formula, system, theory, remark, "core-level C 1s binding-energy shift (relative to C bonded to 3 H and C in gaseous tBuCOOH, a mean over 3 such atoms) [eV]"
amorphous HfO2 with 6.7 OH per nm², "C atom (bonded to 3 H and C; one of 3 alike) of intact adsorbed tBuCOOH, coverage 0.84 per nm²", PBEsol ΔSCF on r²SCAN+rVV10 geometries, "not checked against measurements; one small patch, and a learned potential made the glass; at best metastable, as a reacted form is lower", -1.07